## tetragonal YNbO4, yttrium on the niobium site
r2SCAN with HSE06 band edges results
remark: further charges may be stable
photoluminescence linewidth at room temperature for recombination of a conduction-band electron with the defect in charge state -1: 0.76 eV